DFT results

| Compound | Space group | Case | Theory | Result | lab value |
|---|---|---|---|---|---|
| KHgF₄ | I4/mcm, tetragonal | - | r2SCAN | net magnetization 0.00 μ_B/atom | - |
| Ba₄Sr₂Au | C2/m, monoclinic | - | r2SCAN | bulk elastic modulus 11 GPa | - |
| NpO₂Cl | P2₁/m, monoclinic | - | HSE06 | theoretical smallest direct band-gap energy Eg,dir 2.95 eV | - |
| C28H26N4NiS4 | P-1 | - | r2SCAN+SOC | spin-orbit-induced spin splitting in the valence band 0.00 meV; linear-in-k valence-band spin-splitting parameter 0.00 eV Å; conduction band spin-splitting energy 0.00 meV; CB spin-splitting coefficient α 0.00 eV Å | - |
| Cu₃Al | R-3m, rhombohedral | - | r2SCAN | mean atoms-in-molecules (AIM) basin volume for Cu 13.3 Å^3; mean atoms-in-molecules (AIM) basin volume for Al 8.8 Å^3 | - |
| Ni3PtO2(BO3)2 | C2/m | - | r2SCAN+U | hole mass mh at 17 degrees from [101] 3.4 m0; mh* along b 11 m0; hole mass 33° off the c-axis 15 m0 | - |
| Sc₆MgZn₅ | Immm, orthorhombic | - | r2SCAN | ε″ (interband, 0.5 eV) 14; ε″ (interband, 0.75 eV) 4.3; ε″ (interband, 1 eV) 11; ε″ (interband, 1.25 eV) 21; ε″ (interband, 1.5 eV) 21; ε″ (interband, 2 eV) 17 | - |
| ZnInGaTe2Se2 | C2 | - | r2SCAN+rVV10 | ΔHf -0.59 eV/atom | - |
| Sc₆As₂PTe₃ | C2/m, monoclinic | - | r2SCAN | ε″ (interband, 0.5 eV) 14; ε″ (interband, 0.75 eV) 4.7; ε″ (interband, 1 eV) 2.4; ε″ (interband, 1.25 eV) 4.5; ε″ (interband, 1.5 eV) 10; ε″ (interband, 2 eV) 8.5 | - |
| Li₄GaSbO₆ | C2, monoclinic | - | r2SCAN | conduction-band density-of-states effective mass 0.52 m0; effective conduction band density of states (300 K) 9.5e+18 cm^-3; ΔE to next CB 3.07 eV; mh* 3.3 m0; hole DOS effective mass 8.6 m0; effective valence band density of states (300 K) 6.3e+20 cm^-3 | - |
| HoCuSb₂ | P4/nmm, tetragonal | - | r2SCAN | reflectance (λ = 450 nm) 47 %; reflectance (λ = 550 nm) 48 %; reflectance (λ = 633 nm) 49 %; reflectance (λ = 650 nm) 49 % | - |
| MnCr₂VO₈ | Cmmm, orthorhombic | - | r2SCAN+U | ε″ (interband, 3 eV) 8.3; ε″ (interband, 5 eV) 7.1 | - |
| Cs₃Bi(PO₄)₂ | P-3m1, trigonal | - | r2SCAN | mean Bader effective charge QB of Cs 0.88 e; mean Bader effective charge QB of Bi 2.19 e; mean Bader effective charge QB of P 3.84 e; mean Bader effective charge QB of O -1.56 e | - |
| Ta₃CS₃ | P2₁/m, monoclinic | - | r2SCAN | V/N 16.2 A^3/atom | - |
| La₃Ni₈Ag | R3m, rhombohedral | - | r2SCAN | V/N 15.4 A^3/atom | - |
| C₃N | Cmmm, orthorhombic | - | r2SCAN+rVV10 | volume-normalised absorption cross-section of a small spherical particle in water over 400–700 nm 10 μm²/μm³; volume-normalised absorption cross-section of a small spherical particle in water over 700–1350 nm 6.4 μm²/μm³ | - |
| Y₂InN | R-3m, rhombohedral | - | r2SCAN | V/N 21.1 A^3/atom | - |
| Ba₆In₅ | Immm, orthorhombic | - | r2SCAN | ΔHf -0.49 eV/atom | - |
| SrCuGaSi₂ | I-4m2, tetragonal | - | r2SCAN | ħω_p 3.78 eV; Fermi-surface rms average of vF 7.43 ×10⁵ m/s; ρλ 27.0 ×10⁻¹⁶ Ω m²; plasma frequency along the direction where it is lowest 3.17 eV; largest principal value of ωp 4.06 eV; best-axis ρλ 24.1 ×10⁻¹⁶ Ω m² | - |
| SrIrP | P2₁3, cubic | - | r2SCAN | real relative permittivity (n² − k²) at 633 nm 8.4; ε2 at 633 nm 12 | - |
| MnRu3 | Imm2 | 99Ru Mössbauer spectrum | r2SCAN | ⟨δ⟩ relative to Ru metal 0.04 mm/s | - |
| YMnInSe3 | Cmcm | - | r2SCAN+rVV10 | conduction-band density-of-states effective mass 4.1 m0; effective conduction band density of states (300 K) 2.1e+20 cm^-3; energy of the next same-spin conduction band above the lowest conduction band 0.00 eV; mh* 0.95 m0; hole DOS effective mass 1.6 m0; effective valence band density of states (300 K) 4.9e+19 cm^-3 | - |
| AgCd2AlS4 | I-42m | - | r2SCAN | elastic shear modulus 18.9 GPa; Young's modulus (Y) 51.5 GPa; ν 0.37; volumetric mass density 4.35 g/cm3; bulk modulus B 64.2 GPa; universal anisotropic index 1.0 | - |
| CsCl-type europium(II) sulfide | - | - | r2SCAN | ΔHf -2.12 eV/atom | EuS (Fm-3m): formation enthalpy = -443.5 kJ/mol |
| La₃IrZn | Fmmm, orthorhombic | - | r2SCAN | CIELAB lightness L* 81; a* coordinate in CIELAB color space 1; yellowness (b*) 7; CIELAB chroma C* 7 | - |
| RbBeInF4 | P21/m | - | r2SCAN shifted to the HSE06 gap | lowest photon energy with direct absorption coefficient α_dir ≥ 1 μm⁻¹ 3.72 eV; theoretical absorption onset relative to the band gap 0.43 eV; lowest photon energy with direct absorption coefficient α_dir ≥ 10 μm⁻¹ 3.86 eV; 589 nm absorption coefficient due to k-conserving transitions 0.00 per μm; ideal PCE at 0.5 μm absorber thickness (direct transitions only) 0.6 % | - |
| TiAuAl₂ | P4/mmm, tetragonal | - | r2SCAN | elastic tensor component C11 230 GPa; elastic tensor component C12 100 GPa; elastic tensor component C13 90.9 GPa; elastic tensor component C33 214 GPa; elastic tensor component C44 82.8 GPa; elastic tensor component C66 84.3 GPa | - |
| LuPdAl | P-62m, hexagonal | - | r2SCAN | ΔHf -0.90 eV/atom | - |
| Ti₃CoAl₃Si₂ | P-62m, hexagonal | - | r2SCAN | bare conduction-electron plasma energy Ep 2.74 eV; minimum unscreened plasma energy over polarizations 2.64 eV; lowest plasmon frequency 17.97 eV; solar-weighted absorptance of an optically thick sample 46 %; visible light transmittance of a 10 nm film 21 %; bandwidth of hyperbolic dispersion 0.00 eV | - |
| LiAgHfCl₆ | P-31c, trigonal | - | r2SCAN | splitting of the top two valence bands 0.00 eV | - |
| Cs₂RaP₂O₆ | R-3m, rhombohedral | - | r2SCAN | mean Bader effective charge QB of Cs 0.88 e; mean Bader effective charge QB of Ra 1.72 e; mean Bader effective charge QB of P 3.02 e; mean Bader effective charge QB of O -1.59 e | - |
| Mg2Ag6Al | P42/mnm | - | r2SCAN | bare conduction-electron plasma energy Ep 6.19 eV; minimum unscreened plasma energy over polarizations 5.78 eV; lowest plasmon frequency 7.94 eV; plasmonic figure of merit −ε′/ε″ at 633 nm 1.5; solar-weighted absorptance of an optically thick sample 21 %; visible light transmittance of a 10 nm film 32 % | - |